Calculated properties

| compound | space group | method | result | expt. |
|---|---|---|---|---|
| zirconium monosulfide (ZrS) | P6$_3$/mmc | r2SCAN | density 5.78 g/cm³; cohesive energy 6.08 eV/atom; states at Fermi level 0.419 per eV per atom | - |
| fcc rhodium monohydride | - | r2SCAN | density 10.63 g/cm³; energy above competing phases 68 meV/atom; cohesive energy 3.84 eV/atom; states at Fermi level 0.50 per eV per atom | - |
| HfInF$_7$ | Amm2 | r2SCAN | density 4.88 g/cm³; energy above competing phases 51 meV/atom; cohesive energy 5.12 eV/atom | - |
| Te$_7$O$_{12}$F$_4$ | P1 | r²SCAN+rVV10 | density 5.62 g/cm³; energy above competing phases 35 meV/atom; cohesive energy 3.76 eV/atom | - |
| TaLaF$_8$ | P-4 | r2SCAN | density 6.39 g/cm³; cohesive energy 5.77 eV/atom | - |
| Lu$_2$CaSe$_4$ | P2/m | r²SCAN+rVV10 | density 6.26 g/cm³; energy above competing phases 11 meV/atom; cohesive energy 5.32 eV/atom | Lu2CaSe4 (rhombohedral): density 6.1 g/cm³ (X-ray) |
| AcYCF$_2$ | P3m1 | r²SCAN+rVV10 | density 7.01 g/cm³; energy above competing phases 125 meV/atom; cohesive energy 6.07 eV/atom | - |
| ScRbF$_4$ | P4/mmm | r2SCAN | density 3.17 g/cm³ | - |